Simulation summary

At the r²SCAN level, a Zn atom (bonded to 4 O; 2.44 Å from the defect) at interstitial H (charge -1; as H on metal; nearest metals Zn at 1.6 Å, Zn at 2.0 Å, Zn at 2.4 Å, Ga at 2.5 Å and Ga at 2.9 Å) in amorphous gallium-zinc oxide (1:2 Ga:Zn) (remark: such values missed their lab check; a learned potential made the glass; usually not the lowest form at this charge; includes a lasting rearrangement of the glass) shows a quadrupole coupling C_Q of ⁶⁷Zn of 19.6 MHz and a field-gradient asymmetry η of 0.42.
At the r2SCAN with semicore states level, a Zn atom (bonded to 4 O at 1.93 to 2.02 Å) in amorphous Ga-Zn oxide (Ga:Zn = 1:1) (defect-free, quenched sample 7) (remark: such values missed their lab check; a learned potential made the glass) shows a quadrupole coupling C_Q of ⁶⁷Zn of -18.8 MHz.
According to r²SCAN, a Zn atom (neighbours O at 1.97, 2.01 and 2.07 Å; H at 1.62 Å; nearest metal Zn at 2.82 Å; 1.62 Å from the defect) at interstitial H (charge -1; as H on metal; nearest metals Zn at 1.6 Å, Zn at 1.7 Å, Zn at 2.5 Å, Zn at 3.0 Å and Ga at 3.0 Å) in amorphous gallium-zinc oxide (1:5 Ga:Zn) (remark: such values missed their lab check; a learned potential made the glass; usually not the lowest form at this charge; includes a lasting rearrangement of the glass) has a quadrupole coupling C_Q of ⁶⁷Zn of -16.7 MHz and a field-gradient asymmetry η of 0.73.
At the r²SCAN level, a Zn atom (bonded to 4 O; 3.63 Å from the defect) at an O vacancy holding one H (charge +1; as H on metal; the missing O was bonded to 2 In and 2 Zn; nearest metals Zn at 1.9 Å, In at 2.1 Å, In at 2.2 Å, Zn at 2.7 Å and Zn at 3.4 Å) in amorphous indium-zinc oxide (1:2 In:Zn) (remark: such values missed their lab check; a learned potential made the glass; includes a lasting rearrangement of the glass) shows a quadrupole coupling C_Q of ⁶⁷Zn of 12.9 MHz and a field-gradient asymmetry η of 0.77.